Crystal & Space group & Case & Theory & Remark & Result & measured \\
\hline
Zr8Si & No. 139 & - & rMS-RPBEl & doubtful: it includes the strain energy of another functional's geometry & E_form -0.15 eV/atom & - \\
NbMoSi & Pnma & (001) surface, 12.0 Å film & r2SCAN+rVV10 & - & workfunction 4.58 eV & - \\
ordered AlP0.4Sb0.6 & No. 160 & - & PET-OMat-S+D3(BJ) (machine-learned potential) & without LO-TO splitting & highest phonon wavenumber at q = 0 (without LO–TO splitting) 434 1/cm & - \\
Sr4Mg5La & P4/mmm & (110) surface, 11.5 Å film & HSE06 & - & average DOS within approximately ±0.2 eV of the Fermi level 0.883 states/eV per atom & - \\
orthorhombic perovskite CaTiO3 & - & Ta_Ti center, 25% Ta substitution & SCAN & doubtful & computed largest energy gap near the Fermi level 3.098 eV & undoped CaTiO3 (perovskite, Pnma): band gap 3.56 eV \\
Zr3NbGa2C2 & No. 156 & Va_C^0 center (next to 6 Zr), 32-site supercell, all Δμ = 0 relative to the elemental phases & OFR2 & doubtful: it includes the strain energy of another functional's geometry & defect formation enthalpy ΔH_f 3.24 eV & - \\
B2 VRu & Pm-3m & In substituting for V, 25% In & r2SCAN+SOC & - & average DOS within approximately ±0.4 eV of the Fermi level 0.709 states/eV per atom; net spin magnetisation per cell 1.827 Bohr magnetons; largest atomic spin magnetic moment 0.891 Bohr magnetons; largest magnitude of the atomic orbital moment μ_L 0.014 Bohr magnetons & - \\
Cu2HfSSe2 (001) & No. 12 & 13.3-Å-thick slab & r2SCAN+D3(BJ) & - & computed minimum vertical band gap 0.834 eV & - \\
SrAg2S2 & Fddd & Na substituting for Sr, 1 in 6 & r2SCAN & - & substitutional energy 3.54 eV & - \\
Ta5W4Pd (110) & No. 123 & 9.1-Å-thick slab & EAM (force field) & - & surface energy per unit area 2.10 J/m^2 & - \\
Ti2In (001) & No. 63 & 12.0-Å-thick slab & HSE06 & - & average DOS within approximately ±0.2 eV of the Fermi level 0.874 states/eV per atom & - \\
ordered Sb2Se1.5Te1.5 (001) & No. 71 & 10.8-Å-thick slab & HSEsol & - & computed band gap E_g 0.00 eV & bulk Sb2Se1.5Te1.5 (alloy): optical gap 0.09 eV (optical properties) \\